Calculated properties

| Formula | Space group | Case | Theory | Remark | Result |
|---|---|---|---|---|---|
| Na2MnSnO4 | P2/m | - | PBEsol+DMFT | - | largest lasting moment of a d shell in the paramagnet 4.841 μB; largest instantaneous moment of a d shell 4.857 μB |
| PdCo2AuIn6 | Pm | - | PBEsol+DMFT | - | largest lasting moment of a d shell in the paramagnet 0.314 μB; largest instantaneous moment of a d shell 1.439 μB; mass enhancement of the quasiparticles 1.446 |
| Mn3Fe4Pd3Ni4 | P4mm | - | PBEsol+DMFT | - | largest lasting moment of a d shell in the paramagnet 3.678 μB; largest instantaneous moment of a d shell 3.803 μB |
| CaCuW2O8 | P-1 | - | PBEsol+DMFT | - | largest lasting moment of a d shell in the paramagnet 0.888 μB; largest instantaneous moment of a d shell 0.959 μB |
| MnCo2 | Fd-3m | Cr-for-Mn substitution (CrMn), 1 of 8 replaced | PBEsol+DMFT | - | largest lasting moment of a d shell in the paramagnet 3.588 μB; largest instantaneous moment of a d shell 3.743 μB |
| MoVS3Te | P-6m2 | - | PBEsol+DMFT | - | largest lasting moment of a d shell in the paramagnet 0.549 μB; largest instantaneous moment of a d shell 1.832 μB |
| Y2CoAl | P4/mmm | Ge substituting for Al, 1 in 8 | PBEsol+DMFT | - | largest lasting moment of a d shell in the paramagnet 0.849 μB; largest instantaneous moment of a d shell 1.599 μB |
| Fe4GaAl5 | P4/mmm | (110) surface, 8.2 Å thin film | PBEsol+DMFT | - | largest lasting moment of a d shell in the paramagnet 1.729 μB; largest instantaneous moment of a d shell 2.214 μB; mass enhancement of the quasiparticles 2.825 |
| Rb2MnCl4 | I4/mmm | O-for-Cl substitution (OCl) (next to 1 Mn), 1 of 16 replaced | PBEsol+DMFT | - | largest lasting moment of a d shell in the paramagnet 4.860 μB; largest instantaneous moment of a d shell 4.873 μB |
| K2PdH3Cl | Amm2 | - | PBEsol+DMFT | - | largest lasting moment of a d shell in the paramagnet 0.016 μB; largest instantaneous moment of a d shell 0.695 μB |
| W3Cr2N5 | P-6m2 | vanadium-for-W substitution (site 2 of 2), 1 of 12 replaced | PBEsol+DMFT | - | largest lasting moment of a d shell in the paramagnet 0.781 μB; largest instantaneous moment of a d shell 2.125 μB |
| PtNiSi | P4/nmm | (001) surface, 12.0 Å thin film | PBEsol+DMFT | - | largest lasting moment of a d shell in the paramagnet 0.026 μB; largest instantaneous moment of a d shell 0.964 μB; mass enhancement of the quasiparticles 1.140 |
| Mn2AlB2 MAB phase | - | Cr-for-Al substitution (CrAl), 1 of 5 replaced | PBEsol+DMFT | - | largest lasting moment of a d shell in the paramagnet 2.589 μB; largest instantaneous moment of a d shell 3.062 μB |
| MnSnIn4S8 | R3m | - | PBEsol+DMFT | not the ground state | largest lasting moment of a d shell in the paramagnet 1.919 μB; largest instantaneous moment of a d shell 2.438 μB |
| FeAl | Pm-3m | Hg-for-Al substitution (HgAl), 25% Hg substitution | PBEsol+DMFT | - | largest lasting moment of a d shell in the paramagnet 1.170 μB; largest instantaneous moment of a d shell 2.016 μB |
| MgPd5Te | P4/mmm | Cl-for-Te substitution (ClTe), 1 of 4 replaced | PBEsol+DMFT | - | largest lasting moment of a d shell in the paramagnet 0.015 μB; largest instantaneous moment of a d shell 0.613 μB |
| RhPO5 | C2/c | neutral missing Rh atom (VRh), 28 atoms per supercell | PBEsol+DMFT | - | largest lasting moment of a d shell in the paramagnet 0.120 μB; largest instantaneous moment of a d shell 1.398 μB |
| V5P3 | P63/mcm | - | PBEsol+DMFT | - | largest lasting moment of a d shell in the paramagnet 0.317 μB; largest instantaneous moment of a d shell 1.910 μB |
| Ca3SiO | Imma | Cr-for-Ca substitution (CrCa) (10-fold site), 4.17% Cr substitution | PBEsol+DMFT | - | largest lasting moment of a d shell in the paramagnet 4.622 μB; largest instantaneous moment of a d shell 4.668 μB |
| Ti6Al2C | Fm-3m | (111) surface, 4.7 Å film | PBEsol+DMFT | - | largest lasting moment of a d shell in the paramagnet 0.358 μB; largest instantaneous moment of a d shell 1.656 μB; mass enhancement of the quasiparticles 1.280 |
| Pd6NiAg | P4/mmm | - | PBEsol+DMFT | - | largest lasting moment of a d shell in the paramagnet 0.866 μB; largest instantaneous moment of a d shell 1.051 μB |
| CoPt3 | Pm-3m | - | PBEsol+DMFT | - | largest lasting moment of a d shell in the paramagnet 1.673 μB; largest instantaneous moment of a d shell 1.952 μB |
| Ti4SnBiN2 | P-6m2 | neutral missing Bi atom (VBi), 32 atoms per supercell | PBEsol+DMFT | - | largest lasting moment of a d shell in the paramagnet 0.166 μB; largest instantaneous moment of a d shell 1.578 μB |
| BaFeNiP2 | C2 | neutral missing Ba atom (VBa), 30 atoms per supercell | PBEsol+DMFT | - | largest lasting moment of a d shell in the paramagnet 0.925 μB; largest instantaneous moment of a d shell 1.953 μB |